Computed values

DFT (r2SCAN) run on Σ3 (112) symmetric tilt grain boundary about the [1-10] axis in CsCl-type NiAl, with Si substituting for Ni, GB solute coverage = 2.49 atoms nm⁻² (remark: the solute changed the boundary's structure) finished: nearest-neighbor Si-Ni distance (shortest) = 2.23 Å, nearest-neighbor Si-Al distance (shortest) = 2.46 Å, Q_Bader of solute Si = -1.34 e, solute-induced expansion normal to the boundary (relative to the clean boundary) = 0.09 Å